compound	space group	case	functional	calculated minimum vertical band gap [eV]	strain-induced change in total energy [meV per atom]	shear stress σ_s [GPa]
In4AlAs4Sb	R3m, No. 160	+2.25% shear strain between [1-100] and [11-20]	DFT-HSE06	0.443	1.533	0.764